With ωB97M-V/C-PCM//B3LYP-D4 with no outer waters and a literature proton hydration energy, we obtain for the aqueous deprotonation reaction [Pb(C$_{5}$H$_{7}$O$_{2}$)(H$_{2}$O)$_{3}$]⁺ → [Pb(C$_{5}$H$_{7}$O$_{2}$)(OH)] + H⁺ + 2 H$_{2}$O (ligand, in any protonation state: acetylacetonate) (remark: the same calculation in ωB97M-V/SMD missed its lab check) a dissociation constant (pKa, 25 °C) of 5.9.
With PBE0-D3(BJ)/SMD//B3LYP-D4 with no outer waters and a literature proton hydration energy, we obtain for the uptake of one H$_{2}$O molecule by [As(C$_{2}$O$_{4}$)(OH)](aq) yielding [As(C$_{2}$O$_{4}$)(OH)$_{2}$]⁻(aq) plus H⁺(aq) (ligand, in any protonation state: oxalate) (remark: the same calculation in ωB97M-V/SMD missed its lab check; the method's mean absolute error on like measurements is 4.1 log units) a dissociation constant (pKa, 25 °C) of 3.8.
Calculations on the aqueous equilibrium [Sr(C2H6O7P2)(H2O)5] + 2 H2O ⇌ [Sr(C2H5O7P2)(H2O)7]⁻ + H⁺ (ligand, in any protonation state: 1-hydroxyethane-1,1-diphosphonate) with PBE0-D3(BJ)/SMD//B3LYP-D4 with 12 explicit outer waters (remark: the same calculation in ωB97M-V/SMD missed its lab check; the method's mean absolute error on like measurements is 2.2 log units) yield a dissociation constant (pKa, 25 °C) of 7.9.
Calculations on the loss of H⁺ from the neutral complex [Mn(SO$_{4}$)(H$_{2}$O)$_{5}$] to give [Mn(SO$_{4}$)(OH)(H$_{2}$O)$_{4}$]⁻ in water (ligand, in any protonation state: sulfate) with ωB97M-V/C-PCM//B3LYP-D4 with no outer waters and a literature proton hydration energy (remark: the same calculation in ωB97M-V/SMD missed its lab check) yield a dissociation constant (pKa, 25 °C) of 11.9.
Calculations on [Au(C$_{5}$H$_{7}$O$_{2}$)(H$_{2}$O)$_{3}$]²⁺(aq) ⇌ [Au(C$_{5}$H$_{7}$O$_{2}$)(OH)(H$_{2}$O)$_{2}$]⁺(aq) + H⁺(aq) (ligand, in any protonation state: acetylacetonate) with ωB97M-V/SMD//B3LYP-D4 with 12 explicit outer waters (remark: this method missed its lab check; the method's mean absolute error on like measurements is 1.6 log units) yield a dissociation constant (pKa, 25 °C) of -0.9 and a standard free energy of reaction (ΔG°_r, 25 °C) of -5.1 kJ mol⁻¹.
With ωB97M-V/SMD//B3LYP-D4 with 12 explicit outer waters plus a DLPNO-CCSD(T) correction found without them, we obtain for the aqueous equilibrium [Ta(C4H3O6)(OH)3]⁻ + H2O ⇌ [Ta(C4H3O6)(OH)4]²⁻ + H⁺ (ligand, in any protonation state: L-tartrate) (remark: the same calculation in ωB97M-V/SMD missed its lab check; the method's mean absolute error on like measurements is 1.9 log units) a dissociation constant (pKa, 25 °C) of 9.1.
Calculations on the formation of [TaO(H$_{2}$SiO$_{4}$)(OH)$_{3}$(H$_{2}$O)]²⁻(aq) and H⁺(aq) from [TaO(H$_{3}$SiO$_{4}$)(OH)$_{3}$(H$_{2}$O)]⁻(aq) (ligand, in any protonation state: silicate) with r2SCAN-D4/SMD//B3LYP-D4 with no outer waters and a literature proton hydration energy (remark: the same calculation in ωB97M-V/SMD missed its lab check; the method's mean absolute error on like measurements is 4.0 log units) yield a dissociation constant (pKa, 25 °C) of 13.5.
Calculations on the reaction [Sr(C$_{2}$H$_{3}$O$_{2}$)(H$_{2}$O)$_{8}$]⁺ ⇌ [Sr(C$_{2}$H$_{3}$O$_{2}$)(OH)(H$_{2}$O)$_{6}$] + H$_{2}$O + H⁺ in aqueous solution (ligand, in any protonation state: acetate) with r2SCAN-D4/SMD//B3LYP-D4 with no outer waters and a literature proton hydration energy (remark: the same calculation in ωB97M-V/SMD missed its lab check; the method's mean absolute error on like measurements is 4.0 log units) yield a dissociation constant (pKa, 25 °C) of 15.3.
With ωB97M-V/SMD//B3LYP-D4 with 12 explicit outer waters, we obtain for the loss of H⁺ from the neutral complex [Sn(SO$_{4}$)(H$_{2}$O)$_{3}$] to give [Sn(SO$_{4}$)(OH)(H$_{2}$O)$_{2}$]⁻ in water (ligand, in any protonation state: sulfate) (remark: this method missed its lab check; the method's mean absolute error on like measurements is 1.6 log units) a dissociation constant (pKa, 25 °C) of 3.2 and a standard free energy of reaction (ΔG°_r, 25 °C) of 18.2 kJ mol⁻¹.
With ωB97M-V/C-PCM//B3LYP-D4 with no outer waters and a literature proton hydration energy, we obtain for the loss of H⁺ from the neutral complex [Ge(C$_{2}$H$_{3}$O$_{2}$)(C$_{2}$H$_{4}$O$_{2}$)(OH)$_{3}$] to give [Ge(C$_{2}$H$_{3}$O$_{2}$)$_{2}$(OH)$_{3}$]⁻ in water (ligand, in any protonation state: acetate) (remark: the same calculation in ωB97M-V/SMD missed its lab check) a dissociation constant (pKa, 25 °C) of 1.4.
Calculations on the formation of [TeO$_{2}$(H$_{3}$SiO$_{4}$)(OH)$_{3}$]²⁻(aq) and H⁺(aq) from [TeO(H$_{3}$SiO$_{4}$)(OH)$_{4}$]⁻(aq) (ligand, in any protonation state: silicate) with r2SCAN-D4/SMD//B3LYP-D4 with 12 explicit outer waters (remark: the same calculation in ωB97M-V/SMD missed its lab check; the method's mean absolute error on like measurements is 2.6 log units) yield a dissociation constant (pKa, 25 °C) of 4.0.
Calculations on the uptake of one H$_{2}$O molecule by [Ru(C$_{3}$H$_{2}$O$_{4}$)(H$_{2}$O)$_{4}$](aq) yielding [Ru(C$_{3}$H$_{2}$O$_{4}$)(OH)(H$_{2}$O)$_{4}$]⁻(aq) plus H⁺(aq) (ligand, in any protonation state: malonate) with r2SCAN-D4/SMD//B3LYP-D4 with no outer waters and a literature proton hydration energy (remark: the same calculation in ωB97M-V/SMD missed its lab check; the method's mean absolute error on like measurements is 4.0 log units) yield a dissociation constant (pKa, 25 °C) of 15.2.
Calculations on the aqueous deprotonation reaction [La(C$_{6}$H$_{4}$O$_{2}$)(H$_{2}$O)$_{7}$]⁺ → [La(C$_{6}$H$_{4}$O$_{2}$)(OH)(H$_{2}$O)$_{4}$] + H⁺ + 2 H$_{2}$O (ligand, in any protonation state: catecholate) with LC-ωPBE-D3(BJ)/SMD//B3LYP-D4 with no outer waters and a literature proton hydration energy (remark: the same calculation in ωB97M-V/SMD missed its lab check; the method's mean absolute error on like measurements is 4.1 log units) yield a dissociation constant (pKa, 25 °C) of 13.4.
Calculations on the loss of H⁺ from the neutral complex [Pb(C$_{4}$H$_{4}$O$_{6}$)(H$_{2}$O)] to give [Pb(C$_{4}$H$_{3}$O$_{6}$)(H$_{2}$O)]⁻ in water (ligand, in any protonation state: L-tartrate) with DLPNO-CCSD(T)/CBS//B3LYP-D4 plus ωB97M-V/SMD solvation with no outer waters and a literature proton hydration energy (remark: the same calculation in ωB97M-V/SMD missed its lab check; the method's mean absolute error on like measurements is 4.4 log units) yield a dissociation constant (pKa, 25 °C) of 8.8.
Calculations on the aqueous equilibrium [Ce(C2HO4)(H2O)8]³⁺ ⇌ [Ce(C2O4)(H2O)6]²⁺ + 2 H2O + H⁺ (ligand, in any protonation state: oxalate) with PBE0-D3(BJ)/SMD//B3LYP-D4 with 12 explicit outer waters (remark: the same calculation in ωB97M-V/SMD missed its lab check; the method's mean absolute error on like measurements is 2.2 log units) yield a dissociation constant (pKa, 25 °C) of -10.9.
Calculations on the loss of H⁺ from the neutral complex [Cr(C$_{2}$H$_{5}$O$_{7}$P$_{2}$)(H$_{2}$O)$_{4}$] to give [Cr(C$_{2}$H$_{4}$O$_{7}$P$_{2}$)(H$_{2}$O)$_{4}$]⁻ in water (ligand, in any protonation state: 1-hydroxyethane-1,1-diphosphonate) with PBE0-D3(BJ)/SMD//B3LYP-D4 with 12 explicit outer waters (remark: the same calculation in ωB97M-V/SMD missed its lab check; the method's mean absolute error on like measurements is 2.2 log units) yield a dissociation constant (pKa, 25 °C) of -1.2.
Calculations on the dissociation of [Pb(C$_{2}$H$_{7}$NO)(H$_{2}$O)$_{3}$]²⁺ into [Pb(C$_{2}$H$_{7}$NO)(OH)(H$_{2}$O)]⁺, H$_{2}$O and H⁺ in water (ligand, in any protonation state: ethanolamine) with PBE0-D3(BJ)/SMD//B3LYP-D4 with 12 explicit outer waters (remark: the same calculation in ωB97M-V/SMD missed its lab check; the method's mean absolute error on like measurements is 2.2 log units; a structure keeps a stray imaginary mode) yield a dissociation constant (pKa, 25 °C) of 4.4.
Calculations on H⁺ release from aqueous [Ba(OH)(H$_{2}$O)$_{7}$]⁺ to form dissolved [Ba(OH)$_{2}$(H$_{2}$O)$_{6}$] with ωB97M-V/C-PCM//B3LYP-D4 with no outer waters and a literature proton hydration energy (remark: the same calculation in ωB97M-V/SMD missed its lab check) yield a dissociation constant (pKa, 25 °C) of 14.4.
Calculations on the reaction [La(C$_{3}$H$_{2}$O$_{4}$)(H$_{2}$O)$_{8}$]⁺ ⇌ [La(C$_{3}$H$_{2}$O$_{4}$)(OH)(H$_{2}$O)$_{6}$] + H$_{2}$O + H⁺ in aqueous solution (ligand, in any protonation state: malonate) with LC-ωPBE-D3(BJ)/SMD//B3LYP-D4 with no outer waters and a literature proton hydration energy (remark: the same calculation in ωB97M-V/SMD missed its lab check; the method's mean absolute error on like measurements is 4.1 log units) yield a dissociation constant (pKa, 25 °C) of 12.8.
With PBE0-D3(BJ)/SMD//B3LYP-D4 with no outer waters and a literature proton hydration energy, we obtain for [TiCl(H$_{2}$O)$_{5}$]²⁺(aq) ⇌ [TiCl(OH)(H$_{2}$O)$_{4}$]⁺(aq) + H⁺(aq) (remark: the same calculation in ωB97M-V/SMD missed its lab check; the method's mean absolute error on like measurements is 4.1 log units) a dissociation constant (pKa, 25 °C) of -1.4.
Calculations on the formation of [TeO$_{2}$(C$_{6}$H$_{4}$O$_{2}$)(OH)$_{2}$]²⁻(aq) and H⁺(aq) from [TeO(C$_{6}$H$_{4}$O$_{2}$)(OH)$_{3}$]⁻(aq) (ligand, in any protonation state: catecholate) with PBE0-D3(BJ)/SMD//B3LYP-D4 with 12 explicit outer waters (remark: the same calculation in ωB97M-V/SMD missed its lab check; the method's mean absolute error on like measurements is 2.2 log units) yield a dissociation constant (pKa, 25 °C) of 8.5.
With r2SCAN-D4/SMD//B3LYP-D4 with 12 explicit outer waters, we obtain for the acid dissociation [Bi(C$_{4}$H$_{5}$O$_{6}$)(H$_{2}$O)$_{7}$]²⁺ ⇌ [Bi(C$_{4}$H$_{4}$O$_{6}$)(H$_{2}$O)$_{5}$]⁺ + 2 H$_{2}$O + H⁺ in water (ligand, in any protonation state: L-tartrate) (remark: the same calculation in ωB97M-V/SMD missed its lab check; the method's mean absolute error on like measurements is 2.6 log units) a dissociation constant (pKa, 25 °C) of -2.8.
With LC-ωPBE-D3(BJ)/SMD//B3LYP-D4 with no outer waters and a literature proton hydration energy, we obtain for [Ce(HO$_{2}$)(H$_{2}$O)$_{7}$]³⁺(aq) ⇌ [Ce(O$_{2}$)(H$_{2}$O)$_{7}$]²⁺(aq) + H⁺(aq) (ligand, in any protonation state: peroxide) (remark: the same calculation in ωB97M-V/SMD missed its lab check; the method's mean absolute error on like measurements is 4.1 log units) a dissociation constant (pKa, 25 °C) of -5.7.
With ωB97M-V/SMD//B3LYP-D4 with no outer waters and a literature proton hydration energy, we obtain for the aqueous equilibrium [Pd(C2HO4)(H2O)3]⁺ ⇌ [Pd(C2O4)(H2O)2] + H2O + H⁺ (ligand, in any protonation state: oxalate) (remark: this method missed its lab check; the method's mean absolute error on like measurements is 4.1 log units) a dissociation constant (pKa, 25 °C) of -9.1 and a standard free energy of reaction (ΔG°_r, 25 °C) of -52.1 kJ mol⁻¹.
Calculations on the dissociation of aqueous [HfF(OH)$_{3}$(H$_{2}$O)$_{3}$] into [HfF(OH)$_{4}$(H$_{2}$O)]⁻, H⁺ and H$_{2}$O with PBE0-D3(BJ)/SMD//B3LYP-D4 with 12 explicit outer waters (remark: the same calculation in ωB97M-V/SMD missed its lab check; the method's mean absolute error on like measurements is 2.2 log units) yield a dissociation constant (pKa, 25 °C) of 4.3.
Calculations on the reaction [Sn(H$_{3}$SiO$_{4}$)(H$_{2}$O)$_{4}$]⁺ ⇌ [Sn(H$_{3}$SiO$_{4}$)(OH)(H$_{2}$O)$_{2}$] + H$_{2}$O + H⁺ in aqueous solution (ligand, in any protonation state: silicate) with r2SCAN-D4/SMD//B3LYP-D4 with no outer waters and a literature proton hydration energy (remark: the same calculation in ωB97M-V/SMD missed its lab check; the method's mean absolute error on like measurements is 4.0 log units) yield a dissociation constant (pKa, 25 °C) of 0.5.
Calculations on the dissociation of [Mn(C$_{2}$H$_{8}$N$_{2}$)(H$_{2}$O)$_{4}$]²⁺ into [Mn(C$_{2}$H$_{8}$N$_{2}$)(OH)(H$_{2}$O)$_{2}$]⁺, H$_{2}$O and H⁺ in water (ligand, in any protonation state: ethylenediamine) with PBE0-D3(BJ)/SMD//B3LYP-D4 with no outer waters and a literature proton hydration energy (remark: the same calculation in ωB97M-V/SMD missed its lab check; the method's mean absolute error on like measurements is 4.1 log units) yield a dissociation constant (pKa, 25 °C) of 12.2.
With ωB97M-V/C-PCM//B3LYP-D4 with no outer waters and a literature proton hydration energy, we obtain for the aqueous equilibrium [Ge(C3H2O4)2(H2O)2] ⇌ [Ge(C3H2O4)2(OH)(H2O)]⁻ + H⁺ (ligand, in any protonation state: malonate) (remark: the same calculation in ωB97M-V/SMD missed its lab check) a dissociation constant (pKa, 25 °C) of -8.9.
Calculations on the uptake of one H$_{2}$O molecule by [In(C$_{10}$H$_{13}$N$_{2}$O$_{8}$)(H$_{2}$O)](aq) yielding [In(C$_{10}$H$_{12}$N$_{2}$O$_{8}$)(H$_{2}$O)$_{2}$]⁻(aq) plus H⁺(aq) (ligand, in any protonation state: ethylenediaminetetraacetate) with r2SCAN-D4/SMD//B3LYP-D4 with 12 explicit outer waters (remark: the same calculation in ωB97M-V/SMD missed its lab check; the method's mean absolute error on like measurements is 2.6 log units) yield a dissociation constant (pKa, 25 °C) of 2.0.
Calculations on the loss of H⁺ from the neutral complex [As(C$_{6}$H$_{4}$O$_{2}$)(OH)] to give [AsO(C$_{6}$H$_{4}$O$_{2}$)]⁻ in water (ligand, in any protonation state: catecholate) with r2SCAN-D4/SMD//B3LYP-D4 with 12 explicit outer waters (remark: the same calculation in ωB97M-V/SMD missed its lab check; the method's mean absolute error on like measurements is 2.6 log units) yield a dissociation constant (pKa, 25 °C) of 3.6.
Calculations on the ionization equilibrium Ag(C$_{3}$H$_{3}$O$_{4}$)(H$_{2}$O)$_{3}$ ⇄ H⁺ + Ag(C$_{3}$H$_{2}$O$_{4}$)(H$_{2}$O)⁻ + 2 H$_{2}$O in aqueous medium (ligand, in any protonation state: malonate) with r2SCAN-D4/SMD//B3LYP-D4 with 12 explicit outer waters (remark: the same calculation in ωB97M-V/SMD missed its lab check; the method's mean absolute error on like measurements is 2.6 log units) yield a dissociation constant (pKa, 25 °C) of 0.9.
Calculations on H⁺ release from aqueous [In(CH$_{2}$N$_{5}$)(CH$_{3}$N$_{5}$)(OH)(H$_{2}$O)$_{3}$]⁺ to form dissolved [In(CH$_{2}$N$_{5}$)$_{2}$(OH)(H$_{2}$O)$_{3}$] (ligand, in any protonation state: 5-aminotetrazolate) with PBE0-D3(BJ)/SMD//B3LYP-D4 with 12 explicit outer waters (remark: the same calculation in ωB97M-V/SMD missed its lab check; the method's mean absolute error on like measurements is 2.2 log units) yield a dissociation constant (pKa, 25 °C) of 6.5.